Computed values

We ran LDA on r2SCAN+rVV10 geometries on a zero-bias junction of w-Al$_{0.67}$Sc$_{0.33}$N(0001) with Ti-terminated TiN(111) on both sides (8 cation planes thick, ordered alloy with zigzag chains of the rarer cation, rock-salt TiN strained to fit the film, abrupt single-domain model, polarized from bottom to top, with one added H atom in the layer of cation plane 6 from the bottom, one per 55 Å², neutral cell) (remark: not checked against measurements; the electrode is strained by up to 5.6%) and found that its E$_{f}$ of the added H vs. H$_{2}$ at 0 K (uncorrected) is 0.86 eV. We ran spin-polarized r2SCAN+rVV10 on geometries relaxed without spin on a shorted capacitor of wurtzite Al0.67Sc0.33N (0001) between Pt(111) electrodes (8 cation planes thick, ordered alloy with zigzag chains of the rarer cation, fcc Pt strained to fit the film, abrupt single-domain model, polarized from bottom to top, with one added H atom in the layer of cation plane 7 from the bottom, one per 55 Å², neutral cell) (remark: not checked against measurements) and found that its E$_{f}$ of the added H vs. H$_{2}$ at 0 K (uncorrected) is 0.22 eV.